DFT results

Q: What does PW6B95-D3(BJ)//ωB97X-D3(BJ) give for an intermediate of the gas-phase ligand exchange AlF3 + In(CH3)3 → Al(CH3)F2 + In(CH3)2F (singlet, with both the old and the new bonds) (remark: not checked against measurements)?
A: The enthalpy at 298 K relative to the separated reactants is -133.9 kJ/mol.

Q: What does PW6B95-D3(BJ)//ωB97X-D3(BJ) give for the complex of WH2F4 with AlH2F formed when WHF5 and AlH3 exchange ligands in the gas phase (singlet) (remark: not checked against measurements)?
A: The enthalpy at 298 K relative to the separated reactants is -246.7 kJ/mol.

Q: What does r2SCAN-D4//ωB97X-D3(BJ) give for an intermediate of the gas-phase ligand exchange PtH(CH3)2Cp + AlH3 → PtH2(CH3)Cp + AlH2(CH3) (singlet, with both the old and the new bonds) (remark: not checked against measurements)?
A: The enthalpy at 298 K relative to the separated reactants is -49.1 kJ/mol.

Q: What does PW6B95-D3(BJ)//ωB97X-D3(BJ) give for the complex of TiClF3 with SnCl3F formed when TiF4 and SnCl4 exchange ligands in the gas phase (singlet) (remark: not checked against measurements)?
A: The enthalpy at 298 K relative to the separated reactants is 21.1 kJ/mol.

Task: estimate the PBE0-D3(BJ)//ωB97X-D3(BJ) result for the product complex of the gas-phase abstraction Ru(acac)3 + OH → Ru(CH3C(O)CHC(CH2)O)(acac)2 + H2O (triplet; acac: acetylacetonate) (remark: not checked against measurements).
Answer: enthalpy at 298 K relative to the separated reactants -137.5 kJ/mol

Task: estimate the r2SCAN-D4//ωB97X-D3(BJ) result for the reactant complex (RC) for the ligand-exchange reaction RhCl(CO)2 + BBr3 → RhBr(CO)2 + BBr2Cl in the gas phase (singlet) (remark: not checked against measurements).
Answer: enthalpy at 298 K relative to the separated reactants -77.4 kJ/mol

Q: What does PBE0-D3(BJ)//ωB97X-D3(BJ) give for the reactant complex of the gas-phase protolysis TaH3Cp2 + CH3SH → TaH3(CH3S)Cp + CpH (singlet) (remark: not checked against measurements)?
A: The enthalpy at 298 K relative to the separated reactants is -17.7 kJ/mol.

Q: What does PW6B95-D3(BJ)//ωB97X-D3(BJ) give for the reactant complex of the gas-phase ligand exchange TaI5 + Al(N(CH3)2)3 → Ta(N(CH3)2)I4 + Al(N(CH3)2)2I (singlet) (remark: not checked against measurements)?
A: The enthalpy at 298 K relative to the separated reactants is -46.3 kJ/mol.

Q: What does ωB97M-V//ωB97X-D3(BJ) give for the reactant complex (RC) for the ligand-exchange reaction SiH2(OCH3)2 + BH3 → SiH3OCH3 + BH2OCH3 in the gas phase (singlet) (remark: not checked against measurements)?
A: The enthalpy at 298 K relative to the separated reactants is -74.8 kJ/mol.

Q: What does ωB97M-V//ωB97X-D3(BJ) give for the reactant complex of the gas-phase oxidative addition MoCp2 + N2H4 → Mo(NH2)2Cp2 (triplet) (remark: not checked against measurements)?
A: The enthalpy at 298 K relative to the separated reactants is -15.6 kJ/mol.

Task: estimate the ωB97M-V//ωB97X-D3(BJ) result for the exit-channel complex of the gas-phase Ti(CH3)Cl3 + SiCl3 → Ti(CH3)Cl2 + SiCl4 abstraction (doublet) (remark: not checked against measurements).
Answer: enthalpy at 298 K relative to the separated reactants -98.5 kJ/mol

Task: estimate the ωB97M-V//ωB97X-D3(BJ) result for the reactant complex of the gas-phase reaction HfCp2Cl2 + cyclo[OSiH2OSiH2OSiH2] → Hf(OSiH2OSiH2OSiH2(cyclo[CHCHCHCHCH]))CpCl2 (singlet; second reactant: a molecular model of a siloxane ring of three Si; surface modeled: silica) (remark: not checked against measurements).
Answer: enthalpy at 298 K relative to the separated reactants -28.4 kJ/mol

Q: What does r2SCAN-D4//ωB97X-D3(BJ) give for an intermediate of the gas-phase ligand exchange Sc(Me-amd)Cp2 + AlH3 → ScHCp2 + AlH2(Me-amd) (singlet, with both the old and the new bonds; Me-amd: N,N'-dimethylacetamidinate) (remark: not checked against measurements)?
A: The enthalpy at 298 K relative to the separated reactants is -157.6 kJ/mol.

Q: What does PW6B95-D3(BJ)//ωB97X-D3(BJ) give for the reactant complex of the gas-phase protolysis Ga(CH3)2(OH) + H2O → Ga(CH3)(OH)2 + CH4 (singlet) (remark: not checked against measurements)?
A: The enthalpy at 298 K relative to the separated reactants is -47.5 kJ/mol.

Task: estimate the PW6B95-D3(BJ)//ωB97X-D3(BJ) result for the reactant complex of the gas-phase ligand exchange TaH3Cp2 + Al(CH3)3 → TaH3(CH3)Cp + Al(CH3)2Cp (singlet) (remark: not checked against measurements).
Answer: enthalpy at 298 K relative to the separated reactants -77.3 kJ/mol

Task: estimate the ωB97M-V//ωB97X-D3(BJ) result for the precursor complex for gas-phase protolysis, VOCl3 + (CH3)3CNH2 → VO((CH3)3CNH)Cl2 + HCl (singlet) (remark: not checked against measurements).
Answer: enthalpy at 298 K relative to the separated reactants -69.5 kJ/mol

Q: What does PW6B95-D3(BJ)//ωB97X-D3(BJ) give for the reactant-complex minimum on the gas-phase potential energy surface for the silylation CuI + SiH2Cl2 → Cu(SiHCl2) + HI (singlet) (remark: not checked against measurements)?
A: The enthalpy at 298 K relative to the separated reactants is -73.2 kJ/mol.

Q: What does ωB97M-V//ωB97X-D3(BJ) give for the reactant complex of the gas-phase protolysis Cu(dmap)2 + HN(CH3)2 → Cu(N(CH3)2)(dmap) + Hdmap (doublet; Hdmap: 1-dimethylamino-2-propanol, dmap: 1-dimethylamino-2-propoxide) (remark: not checked against measurements)?
A: The enthalpy at 298 K relative to the separated reactants is -36.0 kJ/mol.

Task: estimate the r2SCAN-D4//ωB97X-D3(BJ) result for the product complex of the gas-phase silylation NbH3Cp2 + SiH4 → NbH3(SiH3)Cp + CpH (singlet) (remark: not checked against measurements).
Answer: enthalpy at 298 K relative to the separated reactants 54.8 kJ/mol

Q: What does PBE0-D3(BJ)//ωB97X-D3(BJ) give for the pre-reaction complex of the gas-phase protolysis Nb(CH3O)Cl4 + CH3OH → Nb(CH3O)2Cl3 + HCl (singlet) (remark: not checked against measurements)?
A: The enthalpy at 298 K relative to the separated reactants is -77.0 kJ/mol.

Q: What does ωB97M-V//ωB97X-D3(BJ) give for the reactant complex of the gas-phase protolysis Pt(CH3)2Cp(OH) + H2O → Pt(CH3)Cp(OH)2 + CH4 (singlet) (remark: not checked against measurements)?
A: The enthalpy at 298 K relative to the separated reactants is -45.6 kJ/mol.

Task: estimate the r2SCAN-D4//ωB97X-D3(BJ) result for the product complex of the gas-phase ligand exchange Mo(CH2CHCH2)Cp(CO)2 + GeH4 → MoHCp(CO)2 + GeH3CH2CHCH2 (singlet) (remark: not checked against measurements).
Answer: enthalpy at 298 K relative to the separated reactants 16.1 kJ/mol

Q: What does r2SCAN-D4//ωB97X-D3(BJ) give for the product complex of the gas-phase ligand exchange InF3 + Ga(CH3)3 → In(CH3)F2 + Ga(CH3)2F (singlet) (remark: not checked against measurements)?
A: The enthalpy at 298 K relative to the separated reactants is -285.0 kJ/mol.

Task: estimate the r2SCAN-D4//ωB97X-D3(BJ) result for the complex of Nb(SiCl3)Br4 with SiBrCl3 resulting from gas-phase silyl group transfer between NbBr5 and Si2Cl6 (singlet) (remark: not checked against measurements).
Answer: enthalpy at 298 K relative to the separated reactants 11.0 kJ/mol